{"formula": "cubic MgO", "sg": "No. 225", "case": "pair made of substitutional Li on the Mg site and substitutional N on the O site, charge +1, spin 1/2, about C1 symmetry", "xc": "HSE", "remark": "this charge is never the stable one", "summed spin population Σρ(Li) [electrons]": 0.00, "summed spin population Σρ(Mg) [electrons]": 0.06, "summed spin population Σρ(N) [electrons]": 0.72, "summed spin population Σρ(O) [electrons]": 0.23}